Crystal	Space group	Case	Theory	Result
Ga₂CuAgSe₄	No. 82	-	r2SCAN with spin–orbit coupling	VB split-off energy 0.15 eV; valence-band spin-splitting energy 10 meV; valence-band spin-splitting coefficient α 0.24 eV Å; spin splitting of the conduction band 0.00 meV; spin-splitting coefficient α for conduction electrons 0.11 eV Å
PaSc₃Rb₃Te₈	No. 166	-	DFT-HSE06	calculated band gap 1.57 eV
Sn₂Hf₆Ge	No. 189	-	DFT-r2SCAN	heat of formation -0.52 eV/atom
SnCuKCl₆	No. 163	Mössbauer hyperfine parameters of 119Sn	r2SCAN+rVV10	Sn isomer shift relative to CaSnO₃ or SnO₂ 0.88 mm/s; ΔEQ(Sn) -0.01 mm/s; EFG tensor eigenvalue Vzz for Sn 0.134 ×10²¹ V/m²; EFG asymmetry parameter η at the Sn site 0.00